{"compound": "monoclinic AgCoF₄", "space_group": "C2/m", "method": "DFT-HSE06", "theoretical least direct gap [eV]": 2.19}
{"compound": "tetragonal Ag₂Ba₂F₂STe", "space_group": "P4mm", "method": "DFT-HSE06", "theoretical least direct gap [eV]": 2.25, "theoretical band gap with spin-orbit coupling [eV]": 2.07, "theoretical least direct gap with spin-orbit coupling [eV]": 2.07}
{"compound": "rhombohedral O₆RhScSr₃", "space_group": "R3̄c", "method": "GW (G₀W₀@r2SCAN)", "theoretical least direct gap [eV]": 4.39, "quasiparticle weight at valence top": 0.76, "quasiparticle weight at conduction bottom": 0.77, "theoretical band gap with spin-orbit coupling [eV]": 4.35, "theoretical least direct gap with spin-orbit coupling [eV]": 4.37}
{"compound": "triclinic Cl₂I", "space_group": "P1", "method": "DFT-HSE06", "theoretical least direct gap [eV]": 2.70, "theoretical band gap with spin-orbit coupling [eV]": 2.43, "theoretical least direct gap with spin-orbit coupling [eV]": 2.50}
{"compound": "quadruple perovskite BiMn₇O₁₂", "space_group": "Cm", "method": "DFT-HSE06", "theoretical least direct gap [eV]": 1.05}
{"compound": "triclinic Ce₄Ga₂O₄S₅", "space_group": "P1", "method": "DFT-HSE06", "theoretical least direct gap [eV]": 0.27}
{"compound": "rhombohedral InO₃Sb", "space_group": "R3̄", "method": "DFT-HSE06", "theoretical least direct gap [eV]": 4.27, "theoretical band gap with spin-orbit coupling [eV]": 4.20, "theoretical least direct gap with spin-orbit coupling [eV]": 4.26}
{"compound": "AgIrAsO6", "space_group": "P-31c", "method": "DFT-HSE06", "theoretical least direct gap [eV]": 0.26}
{"compound": "monoclinic In₃PaSe₆Sr₂", "space_group": "C2/m", "method": "DFT-HSE06", "theoretical least direct gap [eV]": 1.79, "theoretical band gap with spin-orbit coupling [eV]": 1.62, "theoretical least direct gap with spin-orbit coupling [eV]": 1.70}
{"compound": "triclinic C₁₈H₁₇BrO₂S", "space_group": "P1̄", "method": "r2SCAN+rVV10", "theoretical least direct gap [eV]": 3.79}
{"compound": "Cs2AgCeI6", "space_group": "Fm-3m", "method": "r2SCAN+U", "theoretical least direct gap [eV]": 2.03, "theoretical band gap with spin-orbit coupling [eV]": 1.99}
{"compound": "monoclinic MnNa₂S₆Sc₂", "space_group": "C2/m", "method": "DFT-HSE06", "theoretical least direct gap [eV]": 1.29}